DFT results

crystal, space group, system, functional, highest power factor over relaxation time (300 K) [×10¹⁰ W/(m K² s)], highest power factor over relaxation time (600 K) [×10¹⁰ W/(m K² s)], highest power factor over relaxation time (900 K) [×10¹⁰ W/(m K² s)]
Cu2HgO4, No. 88, holes in the valence band, HSE06 + spin-orbit coupling, 11, 18, 21